Computed values

* trigonal K$_3$TaNb$_2$O$_9$ (space group P$\bar{3}$, No. 147): HSE06 hybrid DFT total magnetic moment per atom 0.00 μB/atom
* rhombohedral MnGa$_{15}$As$_{15}$Se (space group R3m, No. 160): r2SCAN meta-GGA total magnetic moment per atom 0.00 μB/atom